Simulation summary

r2SCAN meta-GGA predicts that $\mathrm{Ni_{i}}$ migration in zirconium (P6$_3$/mmc, no. 194) has a magnetic moment of Ni (in the lowest state) of 0.0 μB, a relaxation volume (in the lowest state) of 13.6 Å³ and a shortest Ni-Zr distance (in the lowest state) of 2.39 Å.
r2SCAN meta-GGA gives a Ni interstitial defect in pentatitanium trisilicide (P6$_3$/mcm, no. 193) (remark: a lower electronic state may exist) a magnetic moment of Ni of 0.0 μB, a relaxation volume of 10.7 Å³ and a shortest Ni-Ti distance of 2.17 Å.
r2SCAN meta-GGA gives Ni diffusing by the vacancy mechanism in titanium trialuminide (I4/mmm, no. 139) (on the Al sublattice, in a pair with one Al vacancy) a magnetic moment of Ni (at the transition state) of 0.0 μB, a relaxation volume (at the transition state) of -5.0 Å³, a shortest Ni-Al distance (at the transition state) of 2.39 Å and a shortest Ni-Ti distance (at the transition state) of 2.50 Å.
r2SCAN meta-GGA predicts that a substitutional Ni impurity at the N site in dititanium nitride (P4$_2$/mnm, no. 136) has a magnetic moment of Ni of 0.0 μB, a relaxation volume of 13.8 Å³ and a shortest Ni-Ti distance of 2.15 Å.
DFT (PBEsol) predicts that the solute Ni on the (111) surface of metallic rhodium (Fm$\bar{3}$m, no. 225) (unreconstructed stepped (332) slab, type-B close-packed step edge with a triangular microfacet, terraces 12.3 Å across, terrace-adsorbed Ni in the fcc hollow position, 8.0 Å of step per adatom) has a magnetic moment of Ni of 0.1 μB.